formula & space group & theory & mean atomic volume [A^3/atom] \\
\hline
ordered HfTi$_2$Si$_{0.5}$Ge$_{0.5}$O$_8$ & Immm & DFT (PBEsol) & 10.4 \\
ZrS2I2 & P-1 & r2SCAN+D3(BJ) & 31.0 \\
Co3PtNi3 & P63/m & r2SCAN meta-GGA & 11.4 \\
CdSn$_2$I$_6$ & C2/m & r2SCAN+D3(BJ)-ATM & 40.1 \\